Computed values

Calculations on Pd₆Si₅ [P2₁/m] with r²SCAN yield a mean atomic volume of 15 Å3/atom. Calculations on InAg₂Ac₂ [Cmmm] with r²SCAN yield a reflectance at 450 nm of 57 %, a reflectance at 550 nm of 55 %, a reflectance at 633 nm of 54 % and a reflectance at 650 nm of 54 %.